Calculations on Mo substitution at W paired with a neighbouring H adatom, free-standing 2D 2H-WS2 with r2SCAN+rVV10 (remark: not checked against measurements) yield an association energy (neutral pair from neutral constituents, > 0 is attractive) of 0.21 eV.

Calculations on Si_Co-V_Co pair in CoSi in P213 with r²SCAN (remark: not checked against measurements) yield an association energy (Co vacancy and Si on Co's site, > 0 is attractive) of 0.07 eV.

With r2SCAN+rVV10, we obtain for Sn_B next to an adsorbed H atom in freestanding single-layer h-BN (remark: depends on the cell's size; not checked against measurements) an association energy (neutral pair from neutral constituents, > 0 is attractive) of 3.99 eV.

Calculations on Si on Lu's site paired with one Lu vacancy in LuSi in Cmcm with RPBE (remark: not checked against measurements; its lowest form is 2 × Lu vacancy plus Si interstitial) yield an association energy (2 × Lu vacancy and Si interstitial, > 0 is attractive) of 2.67 eV.

Calculations on Ta_Mo–V_Se complex in free-standing monolayer 2H-MoSe2 with HSE (remark: not checked against measurements) yield an association energy (neutral pair from neutral constituents, > 0 is attractive) of 0.12 eV.

With r2SCAN+rVV10, we obtain for a V_S+V_S pair on adjacent sites of one surface sublayer in unsupported monolayer 1T-ZrS2 (remark: depends on the cell's size; not checked against measurements) an association energy (neutral pair from neutral constituents, > 0 is attractive) of -0.18 eV.

With r²SCAN, we obtain for Rh on Si's site paired with one Si vacancy in RhSi in Pnma (remark: not checked against measurements) an association energy (Si vacancy and Rh on Si's site, > 0 is attractive) of 0.52 eV.

Calculations on a complex of two neighboring N_S defects, one in each S plane, in free-standing single-layer 2H-MoS2 with HSE (remark: not checked against measurements) yield an association energy (neutral pair from neutral constituents, > 0 is attractive) of 0.67 eV.